Simulation summary

HSE06-D3(BJ)//r²SCAN+rVV10 predicts that the reaction Ga(C2H5)3(g) → Ga(C2H5)2* + C2H5* (dissociative adsorption; Ga(C2H5)2 goes to the P atom and C2H5 to the In atom) at two bonded surface atoms (bare In and bare P) on bare (110) face of InP (in-plane supercell area of 1.47 nm²) (remark: not checked against measurements) has an initial-state adsorption energy ΔE_ads (negative if energetically favourable) of -1.69 eV and a ΔE from reactants at infinite separation to product of -1.71 eV. RPBE//r²SCAN+rVV10 gives the reaction O-H* + FeCp2 → O-Fe(C5H5)* + CpH (first ligand exchange) on SiO2(101) surface (α-cristobalite) bearing 4.9 OH/nm² as single silanols (A = 1.63 nm² per surface cell) (remark: not checked against measurements) a binding energy before reaction (negative if bound) of 0.22 eV, a reaction energy from separated reactants to separated products of 1.72 eV and a reaction energy from separated reactants to separated products, best site found of 1.75 eV. HSE06-D3(BJ)//r²SCAN+rVV10 predicts that the etch step CHF3(g) → CHF2 (on 1 O) + F (on 1 Ge) (CHF3 breaking its C-F bond) on pristine rutile GeO2(110) (simulation cell of 1.07 nm²) (remark: not checked against measurements; sensitive to the slab's thickness) has a binding energy of the reactant to the surface (negative if bound) of -0.49 eV and an energy of the product state with respect to the non-interacting reactants of -1.52 eV. r²SCAN+rVV10 predicts that the reaction Si-H* + PCl3 → Si-PCl2* + HCl (ligand exchange on a hydrogen-ended surface) on H-saturated Si(100)-2×1 (two H per dimer, one on each Si) (in-plane supercell area of 1.18 nm²) (remark: not checked against measurements) has an initial-state adsorption energy ΔE_ads (negative if energetically favourable) of -0.33 eV, a reaction energy from separated reactants to separated products of -0.14 eV, a reaction energy from isolated reactants to adsorbed products (before desorption) of -0.30 eV and a volatile by-product desorption energy of 0.16 eV. HSE06-D3(BJ)//r²SCAN+rVV10 gives the reaction InMe3 → InMe2* + Me* (dissociative adsorption) on GaAs(110) surface, no adsorbates or surface termination groups (A = 1.35 nm² per surface cell) (remark: not checked against measurements) a binding energy before reaction (negative if bound) of -1.32 eV and an overall reaction energy, from the separated reactants to the product of -2.03 eV. r²SCAN+rVV10 gives the etch step (*C)3CH + CF3(g) → (*C)3C• + CHF3(g) (CF3• taking H) on diamond(111), with one H on each top C atom (0.88 nm² cell) (remark: not checked against measurements) a binding energy of the reactant to the surface (negative if bound) of -0.20 eV, a reaction energy from separated reactants to separated products of -0.25 eV, a reaction energy from separated reactants to adsorbed products of -0.55 eV and a desorption energy E_des of the volatile product of 0.30 eV. HSE06-D3(BJ)//r²SCAN+rVV10 gives the reaction O-SiH3* + H2O → O-SiH2(OH)* + H2 (co-reactant's ligand exchange; following O-H* + SiH3(NiPr2) → O-SiH3* + HNiPr2; the grafted Si is bonded to one O of the surface) on hydroxylated α-Al2O3(0001), with 15.3 bridging OH per nm² (1.37 nm² cell) (remark: not checked against measurements) an initial-state adsorption energy ΔE_ads (negative if energetically favourable) of -0.63 eV, a reaction energy from separated reactants to separated products of -1.08 eV, a reaction energy from isolated reactants to adsorbed products (before desorption) of -1.17 eV and a volatile by-product desorption energy of 0.10 eV. ωB97M-V//r²SCAN+rVV10 predicts that the reaction O-H* + HfCl4 → O-HfCl3* + HCl (first ligand exchange) on hydroxylated monoclinic HfO2(-111) surface with terminal and bridging OH densities of 2.3 and 2.3 nm⁻², respectively (A = 1.31 nm² per surface cell) (remark: not checked against measurements; other bonds change too) has a binding energy before reaction (negative if bound) of -3.18 eV. RPBE//r²SCAN+rVV10 gives the etch step (*Ge)(*GeH)2GeH + NH3(g) → (*GeH)2GeH(NH2) + *GeH (NH3 breaking the Ge-Ge back bond) on (110) surface of germanium with every outermost atom terminated by a single hydrogen atom (simulation cell of 1.36 nm²) (remark: not checked against measurements) a binding energy of the reactant to the surface (negative if bound) of 0.06 eV, an energy of the product state with respect to the non-interacting reactants of 1.13 eV and a reaction energy from separated reactants to product at the most favorable site found of 1.07 eV. HSE06-D3(BJ)//r²SCAN+rVV10 gives the etch step COF2(g) → CO (on 1 C) + 2 F (each on 1 Si) (COF2 breaking its C-F bond) on adsorbate-free 4H-SiC(11-20) (surface area of 1.07 nm² per cell) (remark: not checked against measurements) an initial-state adsorption energy E_ads (negative values indicate binding) of -0.34 eV and a reaction energy ΔEr from the isolated reactants to the product of -4.67 eV. HSE06-D3(BJ)//r²SCAN+rVV10 with a ωB97M-V cluster correction predicts that the etch step (*N)2SiF2 + HF(g) → (*N)SiF3 + *NH (HF breaking the Si-N back bond; once the site has reacted with 1 HF) on β-Si3N4(10-10) surface with 4.5 NH2 groups and 4.5 NH groups per nm² (simulation cell of 1.32 nm²) (remark: not checked against measurements) has a binding energy of the reactant to the surface (negative if bound) of -0.82 eV and an energy of the product state with respect to the non-interacting reactants of -1.03 eV. RPBE//r²SCAN+rVV10 gives the etch step *Y + *OH + HBr(g) → *Y-Br + H2O(g) (HBr turning OH into H2O; once the site has reacted with 1 HBr) on Y2O3(111) (bixbyite, Ia-3, clean surface) (simulation cell of 1.94 nm²) (remark: not checked against measurements) a binding energy of the reactant to the surface (negative if bound) of -0.01 eV, a reaction energy from separated reactants to separated products of -0.20 eV, a reaction energy from separated reactants to adsorbed products of -0.36 eV and a desorption energy E_des of the volatile product of 0.15 eV.